Task: estimate the r²SCAN result for Re on In's site in InAl3As4 (space group P-43m) (an ordered alloy).
Answer: distance from the Re atom to its nearest neighbour, As (charge +2) 2.43 Å, displacement of the Re atom from the lattice site (charge +2) 0.01 Å, distance from the Re atom to its nearest neighbour, As (charge +1) 2.43 Å, displacement of the Re atom from the lattice site (charge +1) 0.01 Å, distance from the Re atom to its nearest neighbour, As (charge 0) 2.43 Å and displacement of the Re atom from the lattice site (charge 0) 0.01 Å

Q: What does LAK on r2SCAN geometries give for an O atom (bonded to 2 Ga and 1 Zn; 2.60 Å from the defect) at interstitial H (charge -1; as H on metal; nearest metals Zn at 1.6 Å, Zn at 1.8 Å, Zn at 2.6 Å, Ga at 2.9 Å and Ga at 3.4 Å) in amorphous In-Ga-Zn oxide (In:Ga:Zn = 1:3:6) (remark: such values missed their lab check; a learned potential made the glass; usually not the lowest form at this charge; includes a lasting rearrangement of the glass)?
A: The quadrupole coupling C_Q of ¹⁷O is 4.12 MHz.

Q: What does DLPNO-CCSD(T)/CBS//B3LYP-D4 plus ωB97M-V/SMD solvation give for B-O bond breaking by aqueous H3PO4 etchant in a B(OH)2-OSi(OH)3 cluster model of BSG (borosilicate glass) (no further explicit waters, etchant at 1 mol/L, associative path) (remark: this method missed its lab check)?
A: The Gibbs energy of the reactant complex relative to the separated reactants (25 °C) is 7.4 kJ/mol, the Gibbs energy of the first transition state relative to the separated reactants (B-O forms and H transfer, 25 °C) is 58.9 kJ/mol, the Gibbs energy of the intermediate relative to the separated reactants (adduct, 25 °C) is 54.0 kJ/mol, the Gibbs energy of the second transition state relative to the separated reactants (B-O breaks, 25 °C) is 57.4 kJ/mol and the Gibbs energy of the product complex relative to the separated reactants (25 °C) is 20.2 kJ/mol.

Q: What does r²SCAN give for a Ga atom (bonded to 4 O; 3.55 Å from the defect) at an O vacancy (charge +2; the missing O was bonded to 2 In and 1 Zn; nearest metals In at 2.2 Å, In at 2.3 Å, Zn at 2.5 Å, Zn at 2.9 Å and Ga at 3.5 Å) in amorphous phase of In-Ga-Zn-O with 2:1:2 cation stoichiometry (remark: not checked against measurements; a learned potential made the glass; without the cell's charged background, about 0.2 eV higher per unit of positive charge; with the core hole its sign may differ)?
A: The initial-state Ga 1s binding-energy shift (relative to its element's mean in the defect-free film) is 0.33 eV and the initial-state Ga 1s binding-energy shift (relative to the same atom without the defect) is 0.16 eV.

Task: estimate the HSE result for Sn incorporated on the Hf sublattice in hafnium silicate (HfSiO4) (space group I41/amd) (charge -1, spin 1/2, about D2d symmetry, nucleus: Si with 4 O at 1.61 to 1.63 Å, 3.65 Å from the atom with the most spin, mean of 4 alike) (remark: this charge is never the stable one).
Answer: net spin on the atom (in its Voronoi cell) 0.005 electrons, net s spin on the atom (in its PAW sphere) 0.002 electrons, net p spin on the atom (in its PAW sphere) 0.003 electrons and net d spin on the atom (in its PAW sphere) 0.001 electrons

Q: What does r²SCAN give for an O atom (bonded to 3 Ga; 2.39 Å from the defect) at interstitial H (charge -1; as H on metal; nearest metals Ga at 1.6 Å, Ga at 1.9 Å, Ga at 2.6 Å, Ga at 2.9 Å and Ga at 3.0 Å) in amorphous oxide of In and Ga in the atomic ratio 1:5 (remark: not checked against measurements; a learned potential made the glass; usually not the lowest form at this charge; without the cell's charged background, about 0.2 eV higher per unit of positive charge; with the core hole its sign may differ)?
A: The initial-state O 1s binding-energy shift (relative to its element's mean in the defect-free film) is 0.07 eV and the initial-state O 1s binding-energy shift (relative to the same atom without the defect) is -0.70 eV.

Task: estimate the TASK result for an O vacancy with added 2 H near the interface of SiO2 on the polar faces of 4H-SiC (2.6 Å into the amorphous SiO2 from interface 1, the Si face, (0001), of 4H-SiC against SiO2) (remark: one site in one model; shallow levels aren't counted; includes a wider rearrangement of the stack; its rebonding leaves an atom further out short of a bond).
Answer: stable charge with the Fermi level at the VBM of 4H-SiC 2 e and stable charge with the Fermi level at the CBM of 4H-SiC 0.00 e

Task: estimate the RPBE//rev-vdW-DF2 result for the dissociation of Al(Me-amd)Cl* into AlCl* and Me-amd* on Al/Ru-terminated RuAl(110) (Me-amd: N,N'-dimethylacetamidinate).
Answer: activation barrier from the adsorbed reactant 0.51 eV

Q: What does r²SCAN give for a (1 0 1) slab of ruthenium dioxide (RuO2) (space group P42/mnm) (rutile-type structure, 15.3 Å slab, relaxed in the 1×1 cell, cut between atomic planes 0.99 Å apart, with O outermost on both sides, for the Ru atom 0.74 Å below the outermost atom)?
A: The outward displacement from the bulk site is -0.04 Å, the lateral displacement from the bulk site is 0.13 Å, the Bader charge is 1.77 e and the shortest Ru-O distance is 1.855 Å.

Task: estimate the G0W0@ωB97X-D3(BJ)//ωB97X-D3(BJ) result for gaseous Te(iPr)2 (name: diisopropyltellurium) (remark: not checked against measurements).
Answer: binding energy of occupied level 8 (counted from the highest, with levels of like energy grouped) 14.6 eV, binding energy of occupied level 9 (counted from the highest, with levels of like energy grouped) 15.1 eV, binding energy of occupied level 10 (counted from the highest, with levels of like energy grouped) 15.7 eV, binding energy of occupied level 11 (counted from the highest, with levels of like energy grouped) 17.6 eV, binding energy of occupied level 12 (counted from the highest, with levels of like energy grouped) 19.2 eV and binding energy of occupied level 13 (counted from the highest, with levels of like energy grouped) 20.1 eV

Q: What does r2SCAN ΔSCF on r2SCAN+rVV10 geometries give for a C atom (in C4H10AlO; bonded to H, O and 2 C) of the adsorbed product of the step O-H* + AlMe2(OiPr) → O-AlMe(OiPr)* + CH4 on hydroxylated hexagonal La2O3(0001), with 10.0 OH per nm² (coverage 0.83 per nm²) (remark: its lab check passed, but had no case like this; one of several forms of this termination; the surface is metastable, as it has a lower form; the product may have lower forms; a little less sure, as it converged slowly)?
A: The core-level C 1s binding energy (from the vacuum level of the adsorbate-free surface, calibrated to one measured line) is 290.37 eV.

Task: estimate the optB88-vdW//rev-vdW-DF2 result for the reaction Ta(CH3OH)(CH3O)3(NH)* → Ta(CH3O)3(NH)* + CH3OH* on N-terminated ε-TaN(10-11) (remark: this method puts whole depositions too far uphill).
Answer: reaction energy (each species adsorbed separately) -0.95 eV

Task: estimate the r²SCAN result for a Zn atom (bonded to 4 O; 2.75 Å from the defect) at interstitial H (charge -1; as a hydroxyl; nearest metals Ga at 2.4 Å, Ga at 2.7 Å, Ga at 2.7 Å, Zn at 2.7 Å and Zn at 2.7 Å) in amorphous In-Ga-Zn oxide (In:Ga:Zn = 1:3:2) (remark: such values missed their lab check; a learned potential made the glass; metals trap two of the electrons, and in HSE06 such forms are almost never as stable as charge +1; includes a lasting rearrangement of the glass).
Answer: quadrupole coupling C_Q of ⁶⁷Zn 15.2 MHz and field-gradient asymmetry η 0.47

Q: What does rev-vdW-DF2 give for a single Cl adatom on bare WC(0001), ending in W (remark: the same calculation in r2SCAN+rVV10 missed its lab check on barriers)?
A: The hopping diffusion barrier in the easiest direction is 0.632 eV.

Task: estimate the LAK on r2SCAN geometries result for an In atom (bonded to 4 O and 1 H; to 5 O without the defect; 1.67 Å from the defect) at an O vacancy holding one H (charge -1; as H on metal; the missing O was bonded to 3 In and 1 Zn; nearest metals In at 1.7 Å, Zn at 1.7 Å, In at 2.1 Å, In at 2.5 Å and Ga at 3.6 Å) in amorphous InGaZnO4 (a-InGaZnO4) (remark: such values missed their lab check, which had only other elements; a learned potential made the glass; it may ionize in a larger cell; metals trap two of the electrons, and in HSE06 such forms are almost never as stable as charge +1).
Answer: quadrupole coupling C_Q of ¹¹⁵In -184 MHz

Task: estimate the r²SCAN result for scandium trialuminide (Al3Sc) (space group Pm-3m) (L12 structure, in compression along [110], other stresses relaxed).
Answer: lowest phonon frequency (over a small supercell's wavevectors without the translations, negative if imaginary, at 12% compressive strain) 3.72 THz and lowest phonon frequency (over a small supercell's wavevectors without the translations, negative if imaginary, at 16% compressive strain) 2.01 THz

Q: What does BEEF-vdW on rev-vdW-DF2 geometries give for an ordered monolayer of the phosphonic acid C12H27O3P (R-PO(OH)2 → RPO3H* + ½ H2, R = dodecyl) on unmodified copper (110) (remark: this kind of calculation missed its lab check)?
A: The packing density with the lowest energy per molecule (out of 3.19, 3.72 and 4.46) is 3.19 molecules/nm².

Q: What does DD-PBE0 on HSE06 geometries give for S incorporated on the O sublattice adjacent to Li incorporated on the Ga sublattice in beta-gallium oxide (charge -1, spin 1/2, on the Ga site with 4 O at a mean 1.84 Å and the O site with 3 Ga at a mean 1.91 Å, about Cs symmetry, nucleus: O with 2 Ga at 1.79 to 1.84 Å and 1 Li at 1.82 Å, 2.86 Å from the atom with the most spin, mean of 2 alike) (remark: this charge is never the stable one)?
A: The isotropic ¹⁷O hyperfine coupling a is -19.7 MHz, the axial ¹⁷O hyperfine coupling b (A∥ = a + 2b) is -9.95 MHz, the quadrupole coupling eQVzz/h of ¹⁷O is -5.58 MHz and the net spin on the atom (in its Voronoi cell) is 0.059 electrons.

Task: estimate the PBEsol ΔSCF on r2SCAN+rVV10 geometries result for a surface Al atom (bonded to 3 N, and to O of the adsorbate; level with the adsorbate-free surface's top heavy atom; one of 2 alike) beside reacted hexafluoroacetylacetone (enol) (split into C5H2F5O2 (on Al and N) and F (on Al)) on pristine AlN(10-10) (coverage 1.08 per nm²) (remark: its lab check passed, but had no case like this; its calibration, in a metal, may not carry over; other products may be lower).
Answer: core-level Al 2p3/2 binding energy (from the vacuum level of the adsorbate-free surface, calibrated to one measured line) 78.57 eV

Q: What does DD-PBE0 on HSE06 geometries give for Ti on Hf's site next to Zr on Hf's site in HfO2 (space group Pca21) (charge -1, spin 1/2, about C1 symmetry, nucleus: Hf with 7 O at 2.05 to 2.26 Å, 3.54 Å from the atom with the most spin) (remark: hardly checked against measurements for such a metal; the electron may be partly the host's own; the isotropic part lacks core polarization)?
A: The isotropic ¹⁷⁷Hf hyperfine coupling a is 4.87 MHz and the axial ¹⁷⁷Hf hyperfine coupling b (A∥ = a + 2b) is 0.20 MHz.

Q: What does r2SCAN+rVV10 give for a shorted capacitor of tetragonal (P4mm) PbZr0.5Ti0.5O3 (001) between TiC(001) electrodes (17 cation planes thick, ending in PbO, ordered alloy, rock-salt TiC strained to fit the film, abrupt single-domain model, at the interface that the polarization points toward) (remark: not checked against measurements; the electrode is strained by up to 7.7%)?
A: The distance from the film's outermost cations to the electrode's first plane is 2.46 Å, the buckling of the electrode's first plane is 0.85 Å, the Bader charge of the nearer half of the electrode is -0.12 e/nm², the mean Bader charge of the film's outermost O is -1.25 e and the greatest height of the film's O beyond its outermost cations is -0.12 Å.

Task: estimate the transition-state theory on r2SCAN+rVV10 result for the reaction O-SiI3* + NH3 → O-SiI2(NH2)* + HI (co-reactant's ligand exchange; following O-H* + SiI4 → O-SiI3* + HI; the grafted Si is bonded to one O of the surface) on α-cristobalite SiO2(101) with 4.9 single silanols per nm² (1.63 nm² cell) (remark: this method missed its lab check on barriers).
Answer: log10 of the rate of crossing the barrier in s⁻¹ (from the gas at 1 Torr, per free site, 100 °C) 2.9, log10 of the rate of crossing the barrier in s⁻¹ (from the gas at 1 Torr, per free site, 200 °C) 2.9, log10 of the rate of crossing the barrier in s⁻¹ (from the gas at 1 Torr, per free site, 300 °C) 3.0, log10 of the rate of crossing the barrier in s⁻¹ (from the gas at 1 Torr, per free site, 400 °C) 3.0, log10 of the rate constant of crossing the barrier in s⁻¹ (from the adsorbed state, 100 °C) 5.7 and log10 of the rate constant of crossing the barrier in s⁻¹ (from the adsorbed state, 200 °C) 7.6

Task: estimate the r2SCAN+rVV10 result for the reaction La-O + H2 → La-H + H-O of one molecule with one La-O bond in amorphous LaAlO3 (at one 2.68 Å bond picked as typical, with the attacked La bonded to 6 O, and the leaving O to 1 Al and 3 La at angles of 92°, 100° and 141° to the bond, at the transition state) (remark: a learned potential made the glass; other bonds change too; the attacked bond doesn't fully break).
Answer: Bader charge of the attacked La 2.14 e, Bader charge of the leaving O -1.43 e, Bader charge of the molecule's attacking H -0.59 e and Bader charge of the transferred H 0.53 e

Q: What does rev-vdW-DF2 give for the reaction CH3OH* → CH3* + OH* on Ru(0001) precovered with 1.3 cod per nm² (1.59 nm² cell, cod: 1,5-cyclooctadiene) (remark: not checked against measurements)?
A: The reaction energy (each species adsorbed separately) is -0.72 eV.

Q: What does HSE06 on r2SCAN geometries give for an O atom (bonded to 3 Ga at 1.84 to 1.88 Å) in amorphous oxide of Ga and Zn in the atomic ratio 5:1 (defect-free, quenched sample 6) (remark: such values missed their lab check; a learned potential made the glass)?
A: The quadrupole coupling C_Q of ¹⁷O is 5.68 MHz.

Q: What does r²SCAN give for Co_Sc at the Al3Sc(111)/α-quartz SiO2(0001) coincidence interface with O-terminated SiO2 (one solute atom per 0.87 nm², matched at 3:4 surface cells, rotated by 30°, SiO2 strained by 1.7% and 1.7%) (remark: not checked against measurements; an idealized interface, with no sites tried inside the SiO2; the partner has distorted; a lower structure may exist; the solute relaxes over 1 Å off that site)?
A: The segregation energy from a substitutional site in bulk Al3Sc (negative if bound) (most stable site) is -1.43 eV.

Q: What does RPBE on r2SCAN geometries give for diffusion of Ti-site Hf via Ti vacancies in Ti2CN (space group I41/amd) (an ordered alloy) (remark: not checked against measurements; activation energies built on it missed their lab check)?
A: The migration barrier (along [100]) is 4.36 eV, the upper bound on the migration barrier (in all three dimensions) is 4.97 eV and the top of the highest hop in which the guest moves (above the lowest guest-vacancy pair) is 4.19 eV.

Task: estimate the RPBE//rev-vdW-DF2 result for the reaction HI* → H* + I* on Mo(110) precovered with 1.7 PhEt per nm² (1.75 nm² cell, PhEt: ethylbenzene) (remark: the search may have missed a lower arrangement of the layer; any barrier to entering the layer is left out; the saddle is mainly another motion than the bond's breaking).
Answer: energy of the transition state relative to the gas-phase reactant 0.02 eV

Q: What does r²SCAN give for Si incorporated on the Al sublattice adjacent to Be incorporated on the Al sublattice in zinc-blende aluminum arsenide (space group F-43m) (charge 0) (remark: such values missed their lab check; one k-point can split like atoms by about 0.3 eV)?
A: The initial-state As 3d binding-energy shift from the perfect crystal (one atom 1.3 Å from the defect's centre) is 0.29 eV, the initial-state As 3d binding-energy shift from the perfect crystal (mean over 2 atoms 3.0 Å from the defect's centre) is -0.30 eV, the initial-state As 3d binding-energy shift from the perfect crystal (mean over 2 atoms 3.1 Å from the defect's centre) is 0.52 eV, the initial-state As 3d binding-energy shift from the perfect crystal (one atom 4.1 Å from the defect's centre) is -0.31 eV and the initial-state As 3d binding-energy shift from the perfect crystal (one atom 4.2 Å from the defect's centre) is 0.56 eV.

Task: estimate the RPBE//rev-vdW-DF2 result for SiHCl3 adsorbed on a silicon-terminated Mo3Si(110) slab precovered with 7.4 bromine atoms per nm² (1.35 nm² cell) (remark: the same calculation in rev-vdW-DF2 missed its lab check on clean surfaces).
Answer: adsorption energy (negative if bound) 0.24 eV

Q: What does ωB97M-V//ωB97X-D3(BJ) give for the gas-phase abstraction Al(CH3CH(CH3)O)(CH3)2 + NH2 → Al(CH3C(CH3)O)(CH3)2 + NH3?
A: The reaction enthalpy at 298 K is -61.5 kJ/mol, the Gibbs energy of reaction at 100 °C and 1 bar is -63.0 kJ/mol, the Gibbs energy of reaction at 200 °C and 1 bar is -63.5 kJ/mol, the Gibbs energy of reaction at 300 °C and 1 bar is -64.1 kJ/mol and the Gibbs energy of reaction at 400 °C and 1 bar is -64.6 kJ/mol.

Q: What does r²SCAN give for N_O near the a-Al2O3/a-InGa3Zn2O8 interface (1.8 Å into the amorphous Al2O3 from interface 1, at a site bonded to 2 Al + 1 Ga) (remark: one site in one model; the glass itself may hold the carrier; includes a wider rearrangement of the stack; the same calculation in HSE06 missed its lab check)?
A: The transition level above valence band of amorphous InGa3Zn2O8 (+2/+1) is 0.88 eV.